Computed values

NbAl2LiN4 [P21] by r²SCAN, an upper bound => depth of the polar well 35.9 meV per atom, barrier to reversing the polarisation 41.7 meV per atom
VNb3Al8Li4N16 [P21] by r²SCAN, an upper bound => depth of the polar well 46.1 meV per atom, barrier to reversing the polarisation 48.9 meV per atom
Bi6Mo2TeO18 [P1] by r²SCAN, an upper bound => depth of the polar well 17.4 meV per atom, barrier to reversing the polarisation 17.4 meV per atom
SnIn2Cd2Hg2Cu2S9 [P1] by r²SCAN+rVV10, an upper bound => depth of the polar well 31.8 meV per atom, barrier to reversing the polarisation 88.7 meV per atom
Nb2Fe2Pb3BaO12 [Pmn21] by r²SCAN+U, an upper bound => depth of the polar well 7.0 meV per atom, barrier to reversing the polarisation 7.0 meV per atom